Computed values

compound; case; theory; remark; result
ionization equilibrium [In(C10H13N2O8)(H2O)] + H2O ⇌ H⁺ + [In(C10H12N2O8)(H2O)2]⁻ in water; ligand, in any protonation state: ethylenediaminetetraacetate; PBE0-D3(BJ)/SMD//B3LYP-D4 with no outer waters and a literature proton hydration energy; "the same calculation in ωB97M-V/SMD missed its lab check; the method's mean absolute error on like measurements is 4.1 log units"; negative base-10 logarithm of the acid dissociation constant at 25 °C 4.8
aqueous acid–base equilibrium [Zr(C2H4NO2)2(OH)2(H2O)] ⇌ H⁺ + [Zr(C2H4NO2)2(OH)3]⁻; ligand, in any protonation state: glycinate; ωB97M-V/C-PCM//B3LYP-D4 with no outer waters and a literature proton hydration energy; the same calculation in ωB97M-V/SMD missed its lab check; negative base-10 logarithm of the acid dissociation constant at 25 °C 4.3
aqueous acid–base equilibrium [Zr(C2O4)2(H2O)4] ⇌ H⁺ + [Zr(C2O4)2(OH)(H2O)3]⁻; ligand, in any protonation state: oxalate; r2SCAN-D4/SMD//B3LYP-D4 with no outer waters and a literature proton hydration energy; "the same calculation in ωB97M-V/SMD missed its lab check; the method's mean absolute error on like measurements is 4.0 log units"; negative base-10 logarithm of the acid dissociation constant at 25 °C 0.8
deprotonation of [Sc(C2H5NO2)(OH)(H2O)4]²⁺ in water to give [Sc(C2H4NO2)(OH)(H2O)4]⁺ and H⁺; ligand, in any protonation state: glycinate; PBE0-D3(BJ)/SMD//B3LYP-D4 with no outer waters and a literature proton hydration energy; "the same calculation in ωB97M-V/SMD missed its lab check; the method's mean absolute error on like measurements is 4.1 log units"; negative base-10 logarithm of the acid dissociation constant at 25 °C 4.3
formation of [Ce(C2H6O7P2)(OH)(H2O)5]⁺(aq) from [Ce(C2H6O7P2)(H2O)7]²⁺(aq) with release of H⁺ and H2O into solution; ligand, in any protonation state: 1-hydroxyethane-1,1-diphosphonate; ωB97M-V/SMD//B3LYP-D4 with 12 explicit outer waters; "this method missed its lab check; the method's mean absolute error on like measurements is 1.6 log units"; "negative base-10 logarithm of the acid dissociation constant at 25 °C 3.4; ΔrG⦵(25 °C) 19.2 kJ/mol"
dissociation of [Co(C6H6O7)(H2O)3]⁺ into [Co(C6H5O7)(H2O)3] and H⁺ in aqueous solution; ligand, in any protonation state: citrate; PBE0-D3(BJ)/SMD//B3LYP-D4 with 12 explicit outer waters; "the same calculation in ωB97M-V/SMD missed its lab check; the method's mean absolute error on like measurements is 2.2 log units; a species may have a lower form"; negative base-10 logarithm of the acid dissociation constant at 25 °C -1.2
aqueous acid–base equilibrium [Ge(C6H4O2)2(H2O)2] ⇌ H⁺ + [Ge(C6H4O2)2(OH)(H2O)]⁻; ligand, in any protonation state: catecholate; r2SCAN-D4/SMD//B3LYP-D4 with 12 explicit outer waters; "the same calculation in ωB97M-V/SMD missed its lab check; the method's mean absolute error on like measurements is 2.6 log units"; negative base-10 logarithm of the acid dissociation constant at 25 °C 0.3
aqueous acid–base equilibrium [As(C4H4O6)(OH)] ⇌ H⁺ + [As(C4H3O6)(OH)]⁻; ligand, in any protonation state: L-tartrate; LC-ωPBE-D3(BJ)/SMD//B3LYP-D4 with no outer waters and a literature proton hydration energy; "the same calculation in ωB97M-V/SMD missed its lab check; the method's mean absolute error on like measurements is 4.1 log units"; negative base-10 logarithm of the acid dissociation constant at 25 °C 3.7
loss of H⁺ and H2O from [Pb(C2H4NO2)(H2O)3]⁺ to give [Pb(C2H4NO2)(OH)(H2O)] in water; ligand, in any protonation state: glycinate; PBE0-D3(BJ)/SMD//B3LYP-D4 with no outer waters and a literature proton hydration energy; "the same calculation in ωB97M-V/SMD missed its lab check; the method's mean absolute error on like measurements is 4.1 log units"; negative base-10 logarithm of the acid dissociation constant at 25 °C 8.4
deprotonation of [Pt(C3H4N2)(H2O)3]²⁺ in water to give [Pt(C3H4N2)(OH)(H2O)2]⁺ and H⁺; ligand, in any protonation state: pyrazole; ωB97M-V/SMD//B3LYP-D4 with 12 explicit outer waters plus a DLPNO-CCSD(T) correction found without them; "the same calculation in ωB97M-V/SMD missed its lab check; the method's mean absolute error on like measurements is 1.9 log units"; negative base-10 logarithm of the acid dissociation constant at 25 °C 3.7
loss of H⁺ and H2O from [Ce(C2H4O2)(OH)(H2O)7]³⁺ in aqueous solution, giving [Ce(C2H3O2)(OH)(H2O)6]²⁺; ligand, in any protonation state: acetate; PBE0-D3(BJ)/SMD//B3LYP-D4 with no outer waters and a literature proton hydration energy; "the same calculation in ωB97M-V/SMD missed its lab check; the method's mean absolute error on like measurements is 4.1 log units"; negative base-10 logarithm of the acid dissociation constant at 25 °C -6.2
ionization equilibrium [Ca(C2O4)(H2O)6] + H2O ⇌ H⁺ + [Ca(C2O4)(OH)(H2O)6]⁻ in water; ligand, in any protonation state: oxalate; PBE0-D3(BJ)/SMD//B3LYP-D4 with no outer waters and a literature proton hydration energy; "the same calculation in ωB97M-V/SMD missed its lab check; the method's mean absolute error on like measurements is 4.1 log units"; negative base-10 logarithm of the acid dissociation constant at 25 °C 20.4
aqueous deprotonation step [Ru(C6H4O2)2(H2O)2]⁻ → [Ru(C6H4O2)2(OH)(H2O)]²⁻ + H⁺; ligand, in any protonation state: catecholate; ωB97M-V/SMD//B3LYP-D4 with no outer waters and a literature proton hydration energy; "this method missed its lab check; the method's mean absolute error on like measurements is 4.1 log units"; "negative base-10 logarithm of the acid dissociation constant at 25 °C 9.9; ΔrG⦵(25 °C) 56.7 kJ/mol"
dissociation of [Au(HSO4)(OH)(H2O)2]⁺ into [Au(SO4)(OH)(H2O)2] and H⁺ in aqueous solution; ligand, in any protonation state: sulfate; ωB97M-V/SMD//B3LYP-D4 with no outer waters and a literature proton hydration energy; "this method missed its lab check; the method's mean absolute error on like measurements is 4.1 log units"; "negative base-10 logarithm of the acid dissociation constant at 25 °C -11.0; ΔrG⦵(25 °C) -62.9 kJ/mol"
aqueous acid–base equilibrium [As(H3SiO4)(OH)2] ⇌ H⁺ + [As(H2SiO4)(OH)2]⁻; ligand, in any protonation state: silicate; ωB97M-V/SMD//B3LYP-D4 with 12 explicit outer waters; "this method missed its lab check; the method's mean absolute error on like measurements is 1.6 log units"; "negative base-10 logarithm of the acid dissociation constant at 25 °C 9.3; ΔrG⦵(25 °C) 53.3 kJ/mol"
dissociation of aqueous [Ca(C3H2O4)(H2O)7] into [Ca(C3H2O4)(OH)(H2O)5]⁻, H⁺ and H2O; ligand, in any protonation state: malonate; PBE0-D3(BJ)/SMD//B3LYP-D4 with no outer waters and a literature proton hydration energy; "the same calculation in ωB97M-V/SMD missed its lab check; the method's mean absolute error on like measurements is 4.1 log units"; negative base-10 logarithm of the acid dissociation constant at 25 °C 17.1